First-principles data

- reaction AlH2(Me-amd)* → AlH(Me-amd)* + H* on Cu(111), Me-amd: N,N'-dimethylacetamidinate: harmonic transition-state theory on rev-vdW-DF2 (remark: this method missed its lab check on barriers; no saddle, as the path falls straight to the products; a reactant or product has no intact minimum) log10 of the backward rate constant in s⁻¹ (300 °C, per site at unit coverages) 9.4
- thermal atomic layer deposition of Ru on Ru(0001) using Ru(CH2CHCHCH2)(CO)3, O2 and CH3OH, pulsed in that order, doses: 10 Pa for 2 s then 100 Pa for 10 s then 100 Pa for 10 s, with 5 s purges: a mean-field microkinetic model on rev-vdW-DF2 (worse than guessing on published processes) (remark: this model missed its lab check; the precursor already loosens a ligand as it lands; the model has no sink for the precursor's carbon, so any that stays limits growth; rests on which adsorbates are assumed to crowd each other; the precursor may go on decomposing, so the real window may end far lower; the film may be impure) lowest temperature of the ALD window (scanned from 50 to 400 °C) 100 °C
- substrate-free HfO2 film 2 cation layers thick, cut parallel to the (100) plane of the cubic Fm-3m crystal, adsorbates: none, symmetry: constrained: r²SCAN+rVV10 (remark: not checked against measurements; keeps its phase only while its symmetry is held; the k-mesh can miss a band edge) electron affinity (from the bulk band edge, mean of both faces) 4.39 eV
- amorphous InGaZnO4 of low density (5.53 g/cm³), O atom (bonded to 2 In and 1 Ga; 3.02 Å from the defect) at an O vacancy holding two H (charge +2; as one H on metal and a hydroxyl; the missing O was bonded to 4 In; nearest metals In at 2.3 Å, In at 2.3 Å, In at 2.3 Å, In at 2.6 Å and Ga at 3.6 Å): LAK on r²SCAN geometries (remark: such values missed their lab check; a learned potential made the glass) quadrupole coupling C_Q of ¹⁷O 4.65 MHz